| crystal | space group | case | theory | remark | result |
|---|---|---|---|---|---|
| NpAl2Ge | #123 | - | r²SCAN | - | maximum local magnetic moment 3.39 μ_B; magnetisation μ_0M 0.00 T; Fermi-level spin polarization magnitude 0.00 %; magnetic energy difference ΔE = E_other − E_FM (lowest-energy other order) -142 meV per magnetic atom |
| HfCuGe2 | P4/nmm | - | r²SCAN | - | modulus of elasticity in shear 78 GPa; E-modulus 195 GPa |
| MgZn3O4 | Cm | - | r²SCAN | - | cell volume per atom 11.8 Å3/atom |
| ordered Ba0.25Sr0.75HfO3 | #6 | (101) surface plane | r²SCAN | - | specific surface energy 1.28 J m⁻² |
| GaTa3O9 | #15 | - | HSE06 | - | HSE06 conduction-band complexity factor 2; minimum eigenvalue of the electron effective mass tensor at the HSE06 level 1.43 m_0; m_e* (HSE06, heaviest direction) 5.32 m_0; minimum vertical separation between the two lowest conduction bands near the CBM (HSE06) 0.18 eV; assured HSE06 conduction-band complexity factor 0.9; assured electron density-of-states effective mass (HSE06) 3.02 m_0 |
| Ga4SnO8 | #12 | interstitial aluminum | the study of a defect (r2SCAN, against HSE06's band edges) | - | ΔH_f of the defect at E_F = E_VBM + E_g/2 in its most favorable growth limit 0.02 eV; midgap interstitial formation energy E_form relative to the elemental phase -4.05 eV |
| Cd2GeS4 | #121 | - | DD-RSH-CAM with spin-orbit coupling | - | theoretical DD-RSH-CAM direct–fundamental gap difference E_g,dir − E_g 0.13 eV |
| Ga4Sb2S9 | #11 | (201) surface plane | r2SCAN+rVV10 | perhaps lowered by a distortion | specific surface energy 0.36 J m⁻² |